magnesium monosulfide (space group P6₃mc, #186) | PBE0@PBE | calculated electronic band gap 5.2 eV
Pt₂Co₃Mn₃ (space group P4mm, #99), (001) plane strained biaxially by -2% | PBEsol (remark: not the ground state) | DOS within ~0.2 eV of E_F 1.117 states/eV per atom | near-E_F spin polarization -22.20 % | maximum local spin moment 3.285 μB
ZnMg₃O₄ (space group Imm2, #44) | RPBE | directional harmonic mean hole mass ⟨1/m_h*⟩⁻¹ 2.013 mₑ
Be₃Cd₃S₅Se (space group P3m1, #156), ε_[0001] = +2%, uniaxial | r2SCAN | atomic volume 20 Å³/atom
CrPO₅ (space group P4/n, #85), cell parameters taken from MoPO₅ | vdW-DF-cx | magnetic moment 0.1 μ_B/atom
Cd2SeTe (space group P-4m2) | PET-OMat-S (machine-learned potential) | atomic volume 33 Å³/atom
orthorhombic nickel monogermanide (space group Pnma, #62) | PBEsol | DOS within ~0.4 eV of E_F 0.315 states/eV per atom
Zr₂SrBaS₆ (space group P-6m2, #187), at 0.5 gigapascals | PBEsol | cell parameter a 6.684 Å | lattice parameter c 6.111 Å | theoretical density 4.212 g cm⁻³ | nearest-neighbor distance averaged over all atoms 2.694 Å | shortest center-to-vertex distance in the S coordination polyhedron 2.532 Å | distance from S to its farthest first-shell neighbor 2.532 Å